CO$_{2}$ on Ta-ended bare θ-TaN(0001), associative (non-dissociative) adsorption at 1.12 nm⁻²
functional: r2SCAN+rVV10
remark: the surface is metastable, as it has a lower form; at best metastable, as a reacted form is lower in r2SCAN+rVV10
shortest bond length between an C atom of the adsorbate and an Ta atom of the surface: 2.19 Å
shortest bond length between an O atom of the adsorbate and an Ta atom of the surface: 2.02 Å
largest change in C–O bond distance upon adsorption: 0.177 Å